Computed values

| Crystal | Symmetry | System | Functional | Remark | Defect formation energy [eV] |
|---|---|---|---|---|---|
| LuPtAl | Pnma, #62 | neutral carbon interstitial, pure-element reservoirs, 24-atom supercell | r2SCAN+SOC | doubtful: it includes the strain energy of another functional's geometry | 1.4 |
| Y4AlSe2 | P21/m | neutral Al vacancy, 28-atom cell, from the pure elements | r2SCAN | - | 1.8 |
| CuHg2InSe4 | Cm, #8 | neutral copper vacancy, pure-element reservoirs, 32-atom supercell | r2SCAN+rVV10 | - | 0.6 |
| Ca2MnSnSe4 | P2/m, #10 | neutral calcium vacancy (site 2 of 2), pure-element reservoirs, 32-atom supercell | PET-OMat-S (machine-learned potential) | - | 3.6 |
| CsLaTe2 | R-3m, #166 | neutral cesium vacancy, pure-element reservoirs, 28-atom supercell | HSE06 | doubtful: it includes the strain energy of another functional's geometry | 3.2 |
| ZrNbO4 | C2/m, #12 | neutral zirconium vacancy, pure-element reservoirs, 36-atom supercell | TM | doubtful: it includes the strain energy of another functional's geometry | 3.4 |
| CuSn2GaO4 | C2/m, #12 | neutral antisite copper on the tin sublattice, pure-element reservoirs, 32-atom supercell | MACE-MPA-0+D3(BJ) (machine-learned potential) | - | 1.7 |
| WPd2 | Immm, #71 | neutral palladium vacancy, 27-atom supercell, Pd-rich conditions | PET-OMat-S (machine-learned potential) | - | 2.6 |
| Ga4NPAs2 | Amm2 | neutral Ga vacancy (next to 2 N), 32-atom cell, from the pure elements | PBEsol | - | 1.8 |
| Pt4Pd3 | Immm, #71 | neutral platinum vacancy (next to 5 Pd and 7 Pt), 35-atom supercell, Pd-rich conditions | HSE06 | doubtful: it includes the strain energy of another functional's geometry | 1.0 |
| La2Cu3Si | P63/mmc, #194 | neutral silicon vacancy, pure-element reservoirs, 36-atom supercell | r2SCAN | - | 2.7 |
| TiRhCuAl | F-43m, #216 | neutral antisite aluminum on the titanium sublattice, pure-element reservoirs, 32-atom supercell | MACE-MPA-0 (machine-learned potential) | - | 0.2 |